First-principles data

Calculations on the Σ27 (115)[1-10] symmetric tilt grain boundary in bcc Ta with DFT-r2SCAN (remark: may depend on the cell's size) yield a minimum Ta-Ta distance of 2.64 Å.